Simulation summary

Al1 Ca1 Nd1 O4 in I4mm, no. 107 by G₀W₀@r2SCAN (remark: 4f levels left out) -> computed G0W0 direct quasiparticle gap 6.16 eV